First-principles data

Al₂As₆Ga₃In (P1), Sn incorporated on the As sublattice (Sn(As)) (site 6 of 6), 1 in 12 / WC / calculated energy gap between occupied and unoccupied states: 0.000 eV
chalcopyrite MgSiAs2 (I-42d), Sn substituting for As, 1 in 32 / HSE / a-axis length: 5.938 angstrom / unit-cell parameter c: 10.73 angstrom / average nearest-neighbor distance at the 4-coordinate dopant site: 2.685 angstrom / per-atom volume change ΔV/V0: 0.947 %
Rb2CaSn2Se4 (C2/m) / GGA-PBEsol / lowest Γ-point phonon frequency excluding acoustic modes (imaginary reported as negative): 29.94 cm-1
Bi₂Co₂ScTa (Pmn2₁), Lu incorporated on the Sc sublattice (Lu(Sc)), 1 in 4 / HSE / calculated largest spacing between adjacent energy levels near the Fermi level: 1.070 eV / calculated energy gap between occupied and unoccupied states: 1.070 eV
MoCoGa (I4mm), neutral Co vacancy, 27-atom cell / GGA-PBEsol (remark: doubtful) / net spin magnetisation per cell: 1.408 Bohr magnetons
BeSeTe₂Zn₂ (Cm) / HSE / average volume per atom: 25 A^3/atom
NTi₂Zn (P6₃/mmc), F incorporated on the N sublattice (F(N)), 1 in 8 / r²SCAN / substitutional energy: 1.1 eV
GeI2 (P-3m1), sheet, 2 layers / HSE / ionization energy: 6.3 eV
CaPTeY (R3m) / r²SCAN / Hill shear modulus: 40.78 GPa / VRH Young's modulus: 99.44 GPa / stiffness matrix element C11: 114.5 GPa / stiffness matrix element C12: 29.68 GPa / stiffness matrix element C13: 35.24 GPa / stiffness matrix element C33: 102.5 GPa
CoNi₃Ti₄ (Amm2) / r2SCAN+rVV10 / DOS within ~0.4 eV of EF: 0.801 states/eV per atom
RhRuZr₄ (P4/mmm), (101) surface, 9.4 Å film / GGA-PBEsol / DOS within ~0.2 eV of EF: 0.841 states/eV per atom
CaPt2 (P63/mmc) / r2SCAN+SOC / DOS within ~0.4 eV of EF: 0.534 states/eV per atom
As₃GaLa₂Pd₄ (C222), In incorporated on the Pd sublattice (In(Pd)) (site 3 of 3), 1 in 12 / MS-PBEl (remark: doubtful: it includes the strain energy of another functional's geometry) / substitutional energy: 1.7 eV
Cl₂Sc₂SeTe (C2/c) / rev-vdW-DF2 / ΔHf: -1.8 eV atom⁻¹
Cs₂In₄KO₄Rb (P1) / HSE / crystallographic density Dx: 4.721 g/cc / average nearest-neighbor distance: 2.451 angstrom / a-axis length: 7.184 angstrom / lattice parameter b: 7.268 angstrom / unit-cell parameter c: 7.503 angstrom / mean nearest-neighbour (NN) distance of rubidium for a coordination number of 3: 3.042 angstrom
Al₂Cu₂IrPtZr₂ (P4̄m2) / r²SCAN / average volume per atom: 16 A^3/atom
AuCaGa₆ (P4/mmm), Cd incorporated on the Au sublattice (Cd(Au)), 1 in 4 / GGA-PBEsol / substitutional energy: 1.3 eV
AsIn₃N₂ (P3m1), Ge incorporated on the As sublattice (Ge(As)) (site 2 of 2), 1 in 6 / HSE / calculated energy gap between occupied and unoccupied states: 0.000 eV
Co₇Ga (Fm3̄m) / r²SCAN / DOS within ~0.4 eV of EF: 0.781 states/eV per atom / spin polarisation of the electronic states near the Fermi level: -64.59 % / maximum site-projected spin moment: 1.918 Bohr magnetons
AlAu₂ (Fm3̄m), (110) surface, 4.2 Å film / r²SCAN / calculated Eg: 0.0 eV; vs measured: bulk AlAu2 (phase not stated): band gap = 0 eV (metallic, no gap)
LaRu₂Sb₂, (101) film, about 8 Å thick (on the ordered crystal's own axes), with As for the outermost Sb / MS0 (remark: doubtful) / workfunction: 4.5 eV
Cd₂HgSe₃ (Cm), neutral interstitial Cu (Cuᵢ), 30-atom cell, from the pure elements / HSE (remark: doubtful: it includes the strain energy of another functional's geometry) / formation energy: 1.5 eV
AuInTe2 (P21) / GGA-PBEsol (remark: without LO-TO splitting) / maximum zone-center phonon frequency (no LO-TO splitting): 175 cm-1
BaCuK₂N₆O₁₂ (Fmmm), neutral vacant N site (Va(N)) (site 2 of 3), 44-atom cell, from the pure elements / r2SCAN+rVV10 (remark: doubtful: it includes the strain energy of another functional's geometry) / formation energy: 1.2 eV
OSr (P4₂/mnm) / r2SCAN+D4 / ΔHf: -2.8 eV atom⁻¹; vs measured: OSr (NaCl type, Fm-3m): formation enthalpy = -592 kJ/mol (298 K)
SrWO4 (Cmc21), (110) surface, 11.2 Å film / PET-OMat-S (machine-learned potential) / surface energy σ: 0.7 J m⁻²
Ba₂BiNbO₆ (I4/m), neutral Nb-on-Bi antisite defect (Nb(Bi)), 40-atom cell / r2SCAN+SOC / net spin magnetisation per cell: 1.961 Bohr magnetons / maximum site-projected spin moment: 0.994 Bohr magnetons / largest orbital moment magnitude on any atom: 0.162 Bohr magnetons
CdI₂, neutral vacant Cd site (Va(Cd)) in a sheet, 36-atom cell / r2SCAN+rVV10 / ionization energy: 6.7 eV
Ag₄SrZn (P6̄m2), Pd incorporated on the Ag sublattice (Pd(Ag)) (8-fold site), 1 in 24 / r2SCAN+rVV10 / DOS within ~0.4 eV of EF: 0.388 states/eV per atom
SnTa, (001) film, about 11 Å thick, with Ge for the outermost Sn / GGA-PBEsol / average nearest-neighbor distance: 2.728 angstrom / thickness t measured between outermost atomic centres: 8.819 angstrom / substituent–host NN distance in the slab: 2.627 angstrom
4H-CSi (P6₃mc), Ag incorporated on the Si sublattice (Ag(Si)) (site 1 of 2), 1 in 16 / GGA-PBEsol / maximum site-projected spin moment: 0.170 Bohr magnetons
α-Pt₂Si, Mg incorporated on the Si sublattice (Mg(Si)), 1 in 8 / GGA-PBEsol (remark: doubtful) / DOS within ~0.4 eV of EF: 0.313 states/eV per atom